Calculated properties

compound	symmetry	case	functional	electron affinity [eV]
SnGeS2(010)	Cm, #8	3.9 Å slab	DFT-PBEsol	3.74